Simulation summary

According to BEEF-vdW, Hf2PtGe2 (C2/m, No. 12) (remark: doubtful: it includes the strain energy of another functional's geometry) has a formation energy of -0.68 eV per atom.

According to SevenNet-l3i5 (machine-learned potential), V4Co4Si3Ge (P-43m, No. 215) has a formation energy of -0.40 eV per atom.

According to TM, SnGeO4 (I41md) (remark: doubtful: it includes the strain energy of another functional's geometry) has a formation energy of -1.79 eV per atom.

According to GGA-PBEsol, BaCuSi (P213, No. 198) has a formation energy of -0.34 eV per atom.